Computed values

- Y$_{2}$PdO$_{4}$ (space group Pbca): r2SCAN electron effective mass 2.00 electron masses
- Ba$_{3}$Zn$_{6}$Si$_{4}$TeO$_{20}$ (space group C2/m): r2SCAN electron effective mass 0.46 electron masses